## TaPd6Te (space group P4/mmm), neutral C_i defect, 32-atom cell
r2SCAN meta-GGA results
maximum host-atom displacement: 0.100 Å

## Li2TaO3(010) (space group C2/m), 4.4 Å film
HSE06 hybrid DFT results
ionization potential: 5.33 eV

## L21 MnPd2In(110), 4.5 Å film
AM05 results
magnetic moment: 1.14 μB/atom

## LaScTiIr2 (space group I-4m2), Lu_Sc defect, 1 in 5
AM05 results
density of states N(E) averaged over approximately E_F ± 0.4 eV: 0.907 states/eV per atom

## LiH2SeI (space group Pmma), neutral V_I defect, 40-atom cell, from the pure elements
DFT-LDA results
remark: doubtful: it includes the strain energy of another functional's geometry
energy of formation: 3.06 eV

## C15 ScNi2, Ti_Sc defect, 1 in 8
DFT (PBEsol) results
substitutional energy: 0.58 eV

## BiTeSe4 (space group P2/m), free-standing 2D crystal, 1 layer
optB86b-vdW results
remark: doubtful: it includes the strain energy of another functional's geometry
E_form: 0.03 eV atom⁻¹

## KNaNb2O6 (space group Pm)
HSE06 hybrid DFT results
theoretical widest band gap in the vicinity of the Fermi level: 3.366 eV
theoretical ε(lowest unoccupied) − ε(highest occupied): 3.366 eV